Simulation summary

O on N's site next to a vacancy of B in h-BN (space group P63/mmc) (at the measured lattice, charge 0, spin 1, about C2v symmetry, nucleus: B with 3 N at 1.40 to 1.46 Å, 1.4 Å from the atom with the most spin, mean of 2 alike) was studied in DFT-HSE06 (remark: in a test radical the isotropic part was over 25% off the all-electron value), where its boron-11 hyperfine tensor eigenvalue closest to zero equals 0.83 MHz, its ¹¹B principal hyperfine component A<sub>2</sub> (intermediate in magnitude) equals -8.68 MHz, its largest-magnitude principal value of the ¹¹B hyperfine tensor equals -11.2 MHz and its core contribution to A<sub>iso</sub>(¹¹B) equals 0.59 MHz.